Simulation summary

Ag3ReCl8 in C222, no. 21
functional: r²SCAN+rVV10
mean Bader effective charge Q_B of Ag: 0.70 e
mean Bader effective charge Q_B of Re: 1.85 e
mean Bader effective charge Q_B of Cl: -0.49 e